Computed values

vdW-DF3-opt2 run on SrNbNO2 in I4/mcm, No. 140 finished: energy difference ΔE with respect to the Ima2 phase = 47.59 meV atom⁻¹